Crystal  System  Theory  Remark  Result
clean Ir(111)  band of the symmetric Ir-N stretch of N bonded to two C and two Ir (mixed with the skeletal bend at Si bonded to three C and Ir; one mode per cell) at the reacting site before the step SiMe3* → SiMe2* + Me* (earlier: SiMe3(NMe2) dissociates at its bond to NMe2), 1.0 nm² surface cell  r2SCAN+rVV10  not checked against measurements  I_IR per cell (E ⊥ surface) 4.5 km/mol
adsorbate-free β-Ga2O3(010) surface  band of the rock of CH3 bonded to Si (mixed with the antisymmetric Si-C stretch of CH3 bonded to Si; the 3rd highest in wavenumber of 3 such; 2 modes per cell) at the reacting site after the step SiMe3(NMe2) → SiMe3* + NMe2*, 1.4 nm² surface cell  rev-vdW-DF2  not checked against measurements; the product may have lower forms  I_IR per cell (E ⊥ surface) 2.4 km/mol
amorphous SiO2 surface with 4.1 OH groups per nm²  band of the bend of CH bonded to two C and Hf (the 5th highest in wavenumber of 6 such; 2 modes per cell) at the reacting site before the step O-H* + (O)2Hf(C5H5)(NMe2)* → (O)3Hf(C5H5)* + HNMe2 (earlier: HfCp(NMe2)3 binds at O-H and loses NMe2 as HNMe2, then the grafted group loses NMe2 as HNMe2 to another O-H), 1.5 nm² surface cell  DFT (PBEsol)  not checked against measurements; one small patch, and a learned potential made the glass; rough, from few k-points  in-plane IR intensity per cell (x + y) 580 km/mol
(OH + H)/Ge(100)-(2×1) with one pair on every dimer and all pairs oriented alike along the row  band of the twist of CH2 bonded to C and N (mixed with the rock of CH3 bonded to C; the lower in wavenumber of 2 such; 2 modes per cell) at the reacting site after the step O-H* + Hf(NEtMe)4 → O-Hf(NEtMe)3* + HNEtMe, 1.3 nm² surface cell  rev-vdW-DF2  not checked against measurements; the product may have lower forms  I_IR per cell (E ⊥ surface) 0.8 km/mol